First-principles data

hexagonal germanium dioxide, As dopant on an O site (As_{O}) / HSE06 hybrid DFT / Δr(As) from the lattice site, q = +5: 2.20 Å